DFT results

In<sub>3</sub>AsSb<sub>2</sub> (P3m1), (11-20) face, 9.0 Å thick layer; LDA; VBM depth below vacuum 4.79 eV
LaY2 (P-6m2), (11-20) surface, 3.6 Å film; PBEsol; density of states within about 0.2 eV of the Fermi energy 2.612 states/eV per atom
zirconium tin sulfide (ZrSnS<sub>4</sub>) (P2/m), 2D form, 1L; PBE+D3(BJ) (remark: doubtful: the gap is so narrow that the bands may be inverted); conduction-band effective mass 0.36 mₑ
zirconium telluride (ZrTe<sub>2</sub>) (P-3m1), 2D form, 2 layers thick; PBEsol; density of states within about 0.2 eV of the Fermi energy 0.330 states/eV per atom
YScInN3 (I4mm); PET-MAD-S 1.6+D3(BJ) (machine-learned potential); G<sub>H</sub> 116.6 GPa; Hill Young's modulus E<sub>H</sub> 287.3 GPa; C<sub>11</sub> 349.1 GPa; C<sub>12</sub> 75.90 GPa; C<sub>13</sub> 116.9 GPa; C<sub>33</sub> 290.4 GPa
iridium tungsten oxide (IrWO<sub>5</sub>) (Amm2), (110) face, 6.8 Å thick layer; r²SCAN; density of states within about 0.2 eV of the Fermi energy 0.341 states/eV per atom
vanadium molybdenum germanide (VMoGe<sub>4</sub>) (P2<sub>1</sub>/m), (010) face, 6.9 Å thick layer; PBEsol (remark: doubtful: it includes the strain energy of another functional's geometry); specific surface energy 1.90 J m-2
Ga<sub>5</sub>AsSb<sub>4</sub> (I-4), (100) face, 19.0 Å thick layer; PBEsol; electron affinity 4.12 eV
Mo2S3Se (Cm), sheet, 1 layer; rev-vdW-DF2 (remark: doubtful); electron affinity 4.09 eV
marcasite-type NiSb<sub>2</sub>; PBE; formation enthalpy -0.20 eV per atom [observed: formation enthalpy -74.1 kJ/mol (ε)]
LaZnSbO (P4/nmm), (100) face, 4.2 Å thick layer; HSEsol; calculated band gap 1.25 eV
In<sub>2</sub>AlSb<sub>2</sub>As (Imm2), (010) face, 13.3 Å thick layer; r²SCAN; VBM depth below vacuum 4.81 eV
Ta8Co3Ni (P422); PET-OMat-S (machine-learned potential); formation enthalpy -0.24 eV per atom
B1 PbSe, (110) face, 4.4 Å thick layer; PBE; VBM depth below vacuum 4.80 eV
W<sub>3</sub>SeS<sub>5</sub>, 2D form; r²SCAN (remark: doubtful); VBM depth below vacuum 5.62 eV
Ni5Ag2 (C2/m), (100) surface, 5.1 Å film; PBE; work function 4.55 eV
Ni6GaSn (P-6m2), neutral Ni vacancy (site 1 of 2), 24-atom cell; PBE; average outward breathing displacement of the defect's nearest neighbours -0.016 Å; greatest distance moved by any host atom 0.101 Å
tantalum niobium carbide (TaNb<sub>3</sub>C<sub>4</sub>) (Pm-3m); PET-MAD-S 1.6 (machine-learned potential); bulk elastic modulus 222 GPa
niobium tungsten molybdenum sulfide (NbW<sub>2</sub>MoS<sub>8</sub>) (Cm); PBE; density of states within about 0.4 eV of the Fermi energy 0.224 states/eV per atom
W<sub>4</sub>BO (I-4m2), (100) face, 8.7 Å thick layer; LDA (remark: doubtful: it includes the strain energy of another functional's geometry); specific surface energy 2.53 J m-2
HfTiGe<sub>2</sub>Si<sub>2</sub> (F222); PBEsol; average volume per atom 15.7 Å3/atom
Pb<sub>3</sub>Si<sub>2</sub>C (I-4m2), (100) face, 4.1 Å thick layer; PW91 (remark: doubtful: it includes the strain energy of another functional's geometry); specific surface energy 0.52 J m-2
scandium aluminum nitride (Sc<sub>2</sub>AlN<sub>3</sub>) (Cmc2<sub>1</sub>), Pb substituting for Al, 1 out of 6; PET-OMat-S (machine-learned potential); ΔE<sub>sub</sub> 5.77 eV
tin silicide (SnSi<sub>3</sub>) (P3m1), (11-20) face, H-passivated thin film, t = 4.0 Å; HSE06; electron affinity 2.44 eV
TiSnS<sub>2</sub>Se<sub>2</sub> (Pm); LDA; calculated band gap 0.00 eV
calcium gallium germanide (CaGaGe) (P6<sub>3</sub>/mmc), Si substituting for Ge, 1 out of 12; PBE; density of states within about 0.4 eV of the Fermi energy 0.201 states/eV per atom
Ta<sub>2</sub>Nb<sub>2</sub>AsP<sub>3</sub> (Cm); PBEsol; lattice parameter along the a axis 11.83 Å; unit cell dimension b 3.341 Å; lattice constant c 13.40 Å; conventional unit cell angle β 106.4 degrees
Ga3Al2PAs4 (R3m); PBE; reciprocal of the direction-averaged inverse hole effective mass 0.138 mₑ; G<sub>H</sub> 41.78 GPa; Hill Young's modulus E<sub>H</sub> 103.5 GPa; C<sub>11</sub> 129.0 GPa; C<sub>12</sub> 38.35 GPa
Na3AgI4 (P-43m); r²SCAN; conduction-band effective mass 0.34 mₑ
(010) AlInGa4P4As2 surface (Cm, No. 8), 17.8 Å film; PBE; VBM depth below vacuum 5.09 eV
mercury zinc selenide (HgZnSe<sub>2</sub>) (P3m1), (11-20) face, 4.1 Å thick layer; PET-OMAD-S (machine-learned potential); specific surface energy 0.19 J m-2
Sn<sub>2</sub>GeSi (R3m), neutral Si-on-Sn antisite defect (next to 1 Si and 3 Sn), supercell size: 28 atoms; PBEsol; density of states within about 0.4 eV of the Fermi energy 0.190 states/eV per atom